- C10 Hg1 Mn2 O10 (space group P-1, No. 2), +4.5% biaxial strain parallel to (010), zero out-of-plane strain: HSE calculated energy band gap 3.73 eV
- Cu1 Pd2 Sn1 (space group Fm-3m, No. 225), at a pressure of 4 GPa: r²SCAN+SOC density of states N(E) averaged over approximately E<sub>F</sub> ± 0.2 eV 0.355 states/eV per atom, average Fermi velocity 9.860 10⁵ m/s, enthalpy relative to the P4/mmm phase -33.76 meV per atom
- Ni5 Si1 (space group P-62m, No. 189): PET-OMat-S (machine-learned potential) modulus of rigidity (Hill average) 61.02 GPa, modulus of elasticity (Hill average) 166.9 GPa, elastic stiffness coefficient c<sub>11</sub> 301.9 GPa, elastic stiffness coefficient c<sub>12</sub> 190.3 GPa, elastic stiffness coefficient c<sub>13</sub> 137.1 GPa, elastic stiffness coefficient c<sub>33</sub> 361.0 GPa
- Co2 Mo1 Ni7 W2 (space group C2/m, No. 12), -3% equibiaxial strain in (010): HSE12s calculated energy band gap 0.00 eV
- Al4 Ni1 Pt2 Ru1 (space group Cmmm, No. 65), -1% equibiaxial strain in (010): GGA-PBEsol volume per atom 13.3 Å3/atom
- O2 Si1 (space group Ama2, No. 40): GGA-PBEsol hole effective mass m<sub>h</sub>* harmonically averaged over directions 4.111 m0, median photon energy hν for optical transitions 12.83 eV
- O6 Pd2 Sr1 (space group P-31m, No. 162): PET-OMat-S (machine-learned potential) volume per atom 14.3 Å3/atom
- As3 Li1 O8 (space group C2/m, No. 12): GGA-PBEsol ε<sub>s</sub> 24.4
- Au1 P1 Pt5 (space group P4/mmm, No. 123): DFT-LDA lowest optical-branch frequency at the BZ center (negative for an imaginary mode) 57.37 cm⁻¹
- Pt8 Zr1 (space group I4/mmm, No. 139): SevenNet-l3i5 (machine-learned potential) heat of formation -0.51 eV per atom
- Cu4 Ge2 Hg1 S2 Se6 Zn1 (space group Cm, No. 8), +3% biaxial strain parallel to (001), zero out-of-plane strain: GGA-PBEsol calculated energy band gap 0.00 eV
- PtAgF4 (space group C2/m): DFT-LDA calculated energy band gap 0.00 eV
- F4 La2 Sr1 Te2 (space group I4/mmm, No. 139): HSE volume per atom 21.1 Å3/atom
- C<sub>6</sub>H<sub>5</sub>FN<sub>2</sub> (space group P-1, No. 2): rVV10 calculated smallest direct gap 3.478 eV
- Br1 Ca2 Ni1 O3 (space group P4/nmm, No. 129): r²SCAN magnetization M 0.14 μB/atom
- N1 O2 Sr1 Ta1 (space group Ima2, No. 46), -4.5% equibiaxial strain in (001): evGW0@r²SCAN calculated smallest direct gap 1.893 eV [expt.: unstrained N1 O2 Sr1 Ta1 (perovskite, I4/mcm): band gap = 2.2 eV]
- N2 Pb1 Si1 V4 (space group P2/m, No. 10): GGA-PBEsol volume per atom 12.4 Å3/atom
- Al2 Mg1 Se4 (space group Ama2, No. 40): MS-PBEl calculated energy band gap 2.24 eV
- Ag6 Bi2 Cu1 (space group P-62m, No. 189), same cell size and shape as CuAg<sub>6</sub>Sb<sub>2</sub>: AM05 (remark: doubtful: the k-mesh, or the interpolation on it, may be too coarse) density of states N(E) averaged over approximately E<sub>F</sub> ± 0.2 eV 0.304 states/eV per atom
- Ge1 Rh8 (space group I4/mmm, No. 139): r²SCAN density of states N(E) averaged over approximately E<sub>F</sub> ± 0.2 eV 1.431 states/eV per atom
- B2 Ni5 (space group Cmmm, No. 65), spin-unpolarized: DFT-LDA (remark: doubtful: it includes the strain energy of another functional's geometry) energy with respect to the ferromagnetically initialized state -3.63 meV per Ni atom
- Fe1 Pd1 Se4 (space group R-3, No. 148): r²SCAN calculated energy band gap 0.00 eV
- Fe1 Lu4 Mg3 (space group P4/mmm, No. 123), same cell size and shape as Lu<sub>4</sub>FeZn<sub>3</sub>: PET-OMat-S (machine-learned potential) B<sub>0</sub> 86 GPa
- Fe2 Ge2 Mg2 N1 (space group C2/m, No. 12), +1.5% equibiaxial strain in (010): r²SCAN density of states N(E) averaged over approximately E<sub>F</sub> ± 0.2 eV 0.532 states/eV per atom, strain energy 2.242 meV per atom, ⟨σ<sub>∥</sub>⟩ (tension positive) 1.601 GPa